Calculated properties

Compound, Symmetry, Method, Magnetization M [Bohr magnetons per atom]
SrCa2O3, C2/m, DFT (r2SCAN), 0.0
CoNi6N, R-3, DFT (r2SCAN), 0.0
BaAl2ThO6, P-1, DFT (r2SCAN), 0.0
PbCu2O3, C2/m, r2SCAN+U+rVV10, 0.0
BeZnPo2, I-42d, DFT (r2SCAN), 0.0
Rb3BAs2, C2/c, r2SCAN+rVV10, 0.0
Rb2VSe3, C2/m, r2SCAN+rVV10, 0.0
Mg2PtO4, Cm, DFT (r2SCAN), 0.0
copper(II) dichromate (CuCr2O7), C2/c, r2SCAN+U+rVV10, 0.1
Cs2LiMgAsSe, C2/m, optB86b-vdW, 0.0
Fe2RhBO6, Pna21, r2SCAN+U, 0.0
Ag6Al5Si6BO24, P1, hybrid DFT (HSE06), 0.0